First-principles data

MgHfIr2 (P4/mmm) / r2SCAN meta-GGA / NN Mg–Ir separation 2.75 Å / NN Hf–Ir separation 2.76 Å
BiAlAsO6 (P-31c, #163) / r2SCAN meta-GGA / NN As–O separation 1.83 Å / NN Al–O separation 1.89 Å / NN Bi–O separation 2.27 Å
SrPtO3 (Pnma, #62) / r2SCAN meta-GGA / NN Pt–O separation 2.04 Å / NN Sr–O separation 2.40 Å
SrZrP2 (R-3m, #166) / r2SCAN meta-GGA / NN Zr–P separation 2.70 Å / NN Sr–P separation 3.02 Å